r²SCAN gives sphene (CaTiSiO5) (C2/c, #15) a frequency of the strongest IR mode of 83 1/cm, an absolute infrared intensity of the most intense band of 2003 km/mol, a sum of infrared (IR) band intensities of 11572 km/mol and a frequency of the highest polar LO mode of 1009 1/cm.
r²SCAN predicts that Ca4Hf4O11 (Pm) has a phonon cutoff frequency of 791 1/cm, a centroid of the phonon DOS of 308 1/cm, a Debye characteristic temperature from the first moment of the phonon spectrum of 591 K, a maximum phonon gap width Δω_max of 39 1/cm, a zero-point vibrational energy (ZPVE) of 57.3 meV atom⁻¹ and a mass-specific isochoric heat capacity at 298 K of 0.367 J g⁻¹ K⁻¹.
r2SCAN+SOC predicts that Cd4BeTe5 (I-4) has an intrinsic carrier concentration ni at T = 900 K of 3.9e+15 cm⁻³.
HSE06+SOC predicts that m-GaTe has a σ/τ at zero doping and T = 900 K of 0.00039 ×10¹⁸ per Ω m s.